formula  space group  system  theory  result  measured
rhombohedral ordered Al0.25In0.75Sb0.25P0.75  No. 160  -  MACE-MPA-0 (machine-learned potential)  lowest zone-center optical phonon frequency (negative if imaginary) 57.77 cm⁻¹  -
tetragonal Cs2RbCl3  No. 139  -  SevenNet-l3i5 (machine-learned potential)  lowest zone-center optical phonon frequency (negative if imaginary) 19.70 cm⁻¹  -
trigonal ordered Cd0.5Zn0.5S0.875Se0.125  No. 156  -  PET-OMat-S (machine-learned potential)  lowest zone-center optical phonon frequency (negative if imaginary) 23.82 cm⁻¹  -
hexagonal TiMo3N4  No. 187  -  PET-OMat-S (machine-learned potential)  lowest zone-center optical phonon frequency (negative if imaginary) 117.3 cm⁻¹  -
tetragonal ordered Ga0.75Al0.25Sb  No. 115  -  PET-OMAD-S (machine-learned potential)  lowest zone-center optical phonon frequency (negative if imaginary) 49.02 cm⁻¹  -
FeSi-type RuSi  -  -  AM05  lowest zone-center optical phonon frequency (negative if imaginary) 166.8 cm⁻¹  -
trigonal Ge7C  No. 156  -  PET-OMAD-S (machine-learned potential)  lowest zone-center optical phonon frequency (negative if imaginary) 47.91 cm⁻¹  -
niccolite (NiAs)  -  at 2.5 GPa  PBEsol  lowest zone-center optical phonon frequency (negative if imaginary) 121.2 cm⁻¹  -
GeSiS4  I-4  -  MACE-MPA-0 (machine-learned potential)  lowest zone-center optical phonon frequency (negative if imaginary) 91.41 cm⁻¹  -
CuAu-ordered Ga0.5Al0.5N  -  -2% biaxial strain in the (001) plane  vdW-DF  lowest zone-center optical phonon frequency (negative if imaginary) 245.2 cm⁻¹  -
rutile SnO2  No. 136  +2.4% shear strain between [001] and [100]  rigid-ion Morse (force field)  lowest zone-center optical phonon frequency (negative if imaginary) 171.0 cm⁻¹  -
trigonal LaScO3  No. 164  -  PBE  lowest zone-center optical phonon frequency (negative if imaginary) 67.89 cm⁻¹; mean high-frequency relative permittivity 5.033  -
GaHO2  -  two-dimensional (2D) nanosheet, on the lattice of AuHO2  PET-OMAD-S (machine-learned potential)  lowest zone-center optical phonon frequency (negative if imaginary) 145.1 cm⁻¹  -
beta-Bi2Pd  -  -3.6% uniaxial strain along [110]  r2SCAN+rVV10  lowest zone-center optical phonon frequency (negative if imaginary) 26.22 cm⁻¹  -
zinc-blende CuCl  F-43m  +2% uniaxial strain along [001], other dimensions held  RPBE  lowest zone-center optical phonon frequency (negative if imaginary) 87.54 cm⁻¹  -
rhombohedral NaAgClBr  No. 160  -  PBE  lowest zone-center optical phonon frequency (negative if imaginary) 57.06 cm⁻¹; mean high-frequency relative permittivity 3.637  -
cubic Co2RuSi  No. 225  -  MACE-MPA-0 (machine-learned potential)  lowest zone-center optical phonon frequency (negative if imaginary) 86.94 cm⁻¹  -
orthorhombic Sn2Si3CGe4  No. 44  -  PET-OMAD-S (machine-learned potential)  lowest zone-center optical phonon frequency (negative if imaginary) 27.43 cm⁻¹  -
cubic ordered BaZr0.5Ti0.5O3  No. 225  +1% biaxial strain in the (001) plane  PBEsol  lowest zone-center optical phonon frequency (negative if imaginary) 59.07 cm⁻¹  -
B2 NiAl  No. 221  -2.4% uniaxial strain along [001], other dimensions held  PET-OMat-S (machine-learned potential)  lowest zone-center optical phonon frequency (negative if imaginary) 306.0 cm⁻¹  -
tetragonal Fe4Co3Mn  No. 123  -  MACE-MPA-0 (machine-learned potential)  lowest zone-center optical phonon frequency (negative if imaginary) 109.8 cm⁻¹  -
cubic Sr3In  No. 225  -  PW91  lowest zone-center optical phonon frequency (negative if imaginary) 57.98 cm⁻¹  -
Na3Cu5O4  Cm  -  MACE-MPA-0 (machine-learned potential)  lowest zone-center optical phonon frequency (negative if imaginary) 50.34 cm⁻¹  -
BaCaNb2O6  P4/mmm  -  PBE  lowest zone-center optical phonon frequency (negative if imaginary) -88.79 cm⁻¹  -
tetragonal KBrF4  No. 140  -  PBEsol  lowest zone-center optical phonon frequency (negative if imaginary) 63.90 cm⁻¹  -
tetragonal SiO2  No. 141  -  PBEsol  lowest zone-center optical phonon frequency (negative if imaginary) 339.5 cm⁻¹; mean high-frequency relative permittivity 3.256; directionally averaged long-wavelength refractive index 1.804; extraordinary minus ordinary refractive index 0.018  SiO2 (amorphous): electronic permittivity 2.15 (high-frequency dielectric constant); SiO2 (quartz): refractive index 1.544 (at 589 nm, single tabulated index); SiO2 (quartz, P3121): size of the birefringence 0.009 (amethyst quartz)
tetragonal HfSiS  No. 129  at 6 GPa  PBEsol  lowest zone-center optical phonon frequency (negative if imaginary) 106.9 cm⁻¹  -
hexagonal TlNa2  No. 191  -  PBEsol  lowest zone-center optical phonon frequency (negative if imaginary) -37.53 cm⁻¹  -
NiAs-type MgTe  P63/mmc  -2% biaxial strain in the (10-10) plane  PBEsol  lowest zone-center optical phonon frequency (negative if imaginary) 99.30 cm⁻¹; mean high-frequency relative permittivity 9.049; directionally averaged long-wavelength refractive index 3.008  -
zinc-blende HgSe  F-43m  +2.4% biaxial strain in the (111) plane  PBEsol  lowest zone-center optical phonon frequency (negative if imaginary) 117.3 cm⁻¹  -
orthorhombic Fe2CoNi  No. 65  -  EAM (force field)  lowest zone-center optical phonon frequency (negative if imaginary) 85.92 cm⁻¹  -
trigonal ordered Cd0.5Zn0.5S0.5Se0.5  No. 156  at 4 GPa  PBEsol  lowest zone-center optical phonon frequency (negative if imaginary) 35.27 cm⁻¹  -